Computed values

With HSE06+D3(BJ), we obtain for interstitial H near the interface of amorphous Al2O3 on SnO(001) (4.9 Å from interface 2 in a-Al2O3, bonded to 1 O for q = +1 and to 2 Al for q = -1) (remark: one site in one model; one charge is only metastable; its depth differs with its charge; this method missed its lab check) an ε(+1/-1) − E_VBM, SnO of 0.34 eV, a thermodynamic transition level (+1/-1), energy below the conduction band edge of SnO of -0.09 eV, an ε(+1/-1) − E_VBM, a-Al2O3 of 3.70 eV, a separation between the amorphous Al2O3 conduction-band edge and the +1/-1 trap level, E_C − E_t of 1.74 eV, an ε(0/-1) − E_VBM, SnO of -1.04 eV and a thermodynamic transition level (0/-1), energy below the conduction band edge of SnO of 1.28 eV.